DFT results

At the Boltzmann equation in PET-MAD, on a structure that the potential relaxed and DFT didn't level, TlCuO in I-4m2 (temperature: 300) shows a mean frequency-normalised phonon linewidth at room temperature from MLIP-based Boltzmann transport of 9.33 %.

At the DFT-r2SCAN level, LuYCu2O4 in #164 shows a heat of formation of -2.6 eV atom⁻¹.

At the phonons alone in PBEsol, at 300 K level, Zr5Al2SiN in #12 shows an electron λ_mfp(300 K) of 1.6 nm.

According to G₀W₀@r²SCAN, Ba4Bi2Cd2O10(O2) in #38 has a G0W0 band narrowing at the Fermi level (r2SCAN starting point) of -16 %, an occupied band width W_occ (G0W0 starting from r²SCAN) of 8.79 eV and a Z(E_F) from r2SCAN-based G0W0 of 0.50.

At the HSE06+D3 level, VF2 (vanadium(II) fluoride) in #164 (temperature: 300) shows a four-phonon scattering fraction for heat-carrying phonons at room temperature (BTE, HSE06) of 10.0 % and a phonon mean free path at which the normalized cumulative κ_L reaches 0.5 (BTE with HSE06, T = 300 K) of 27.5 nm.

According to isotropic Eliashberg theory in r²SCAN, CrRu3B8 in #25 (spin-orbit: if heavy) has an isotropic Eliashberg T_c (r2SCAN, SOC-corrected where applicable) of 0.0 K.

According to DFT-HSE06, AlSbO4 (aluminum antimonate) in #65 has a computed energy band gap of 3.8 eV.

At the r²SCAN+rVV10 level, BaAg2P4(113) in #70 shows an E_vac − E_F of 3.9 eV.

At the DFT-r2SCAN level, MgTi4O3 in #166 shows a rigidity modulus of 126 GPa and an E of 309 GPa.

At the DFT-r2SCAN level, LaAgO2 in #166 shows a computed minimum direct energy gap of 3.46 eV.

According to anisotropic Eliashberg theory in r²SCAN, Ra4Pb3Sn in Pmm2 has an anisotropic Eliashberg T_c (r2SCAN) of 0.0 K.

At the r²SCAN+rVV10 level, CuCrS2 (copper chromium disulfide) in #156 shows a total magnetic moment per atom of 0.0 μB per atom.

According to r²SCAN+DMFT at 600 K with no U on the anions, PbVO3 in P4mm (double counting: following, bands: r2scan, kelvin: 600, wavelength: 633) has a DMFT reflectance at 633 nm of 17 %, a DMFT absorption coefficient at 633 nm of 3.1 per μm, an optical absorption edge of the insulator at α = 5 μm⁻¹ from dynamical mean-field theory of 1.7 eV and a fraction of incident solar energy absorbed by the 200 nm insulating layer in DMFT of 39 %.

According to r²SCAN with independent particles and HSE06's gap, at long wavelengths, Cu2CdSiSeS3 in #8 has a Δn(ω→0) in the IPA of 0.050 and a zero-frequency IPA refractive index n(0) of 2.56.

According to DFT-r2SCAN, NaCoGe2O6 in C2/m has a heat of formation of -1.7 eV atom⁻¹.

At the HSE06+D3 level, CaTiGeO5 in #15 shows a computed minimum direct energy gap of 4.62 eV, a computed fundamental gap including spin–orbit effects of 4.60 eV, a ρ_calc of 4.24 g/cm³ and a ΔE vs. competing phases of -1 meV atom⁻¹.

At the DFT-r2SCAN level, the (1-11) surface of Ca2Pb2ZrTi3O12 in P1 shows a γ_surf of 1.0 J/m^2.

At the DFT-r2SCAN level, Zr2N(301) in #136 shows an E_vac − E_F of 3.1 eV.

At the DFT-r2SCAN level, Cu5Zn3FeS9(0001) in #157 shows a γ_surf of 0.5 J/m^2.

According to r²SCAN+rVV10, from the optical spectrum, Ca4Sn3S5 in I4/mmm has an ω_p,intra of 3.66 eV.

At the Boltzmann equation in r²SCAN level, Pt2IrTeSe5 in #62 shows a relative coherence contribution to the lattice thermal conductivity at room temperature (BTE, r2SCAN) of 1.37 %, a mean fractional phonon linewidth ⟨Γ/ω⟩ at room temperature from r²SCAN of 0.3 % and a BTE-calculated mean phonon thermal conductivity κ_ph at room temperature using the r²SCAN functional of 19.21 W m-1 K-1.

At the DFT-r2SCAN level, Cu6AlSi(0001) in #187 shows a γ_surf of 1.4 J/m^2.

At the r²SCAN, of the electrons alone, at long wavelengths level, Ta2Mo2O11 in #12 shows a double refraction of 0.259 and an index of refraction of 2.185.

According to r²SCAN+rVV10, CsBaP in Pnma has a total magnetic moment per atom of 0.0 μB per atom.

At the DFT-HSE06 level, OsTeSe in #198 shows a computed energy band gap of 0.7 eV.

According to derived from HSE06, and from the Bethe-Salpeter equation (on r²SCAN's bands, from G0W0's gap), with any spin-orbit correction, KCa3GaAl2Ge3O14 in #1 has a first bright exciton energy with spin-orbit correction of 5.86 eV.

At the r²SCAN+rVV10 level, ordered Na1.5Li0.5PdH6 in #115 shows a total magnetic moment per atom of 0.0 μB per atom.

According to DFT-r2SCAN, ordered Mn2Ga0.5Al2.5 in #12 has a volume per atom of 15 Å³ per atom.

At the DFT-HSE06 level, K2CdSnTe2Se2 in #42 shows a volume per atom of 33 Å³ per atom.

At the DFT-r2SCAN level, 10H-SiC in P3m1 shows a bulk elastic modulus of 228 GPa. As measured, SiC (phase not stated) has a bulk modulus of 220 GPa (approximate).

According to DFT-r2SCAN, HfZr2N4(110) in #74 has a valence band maximum below the vacuum level of 4.7 eV.

According to DFT-r2SCAN, MgCu3 in #221 has a ρ_calc of 6.90 g/cm³, a cohesive energy (E_coh) of 3.37 eV atom⁻¹ and an electronic density of states at the Fermi level N(E_F) of 0.299 per eV per atom.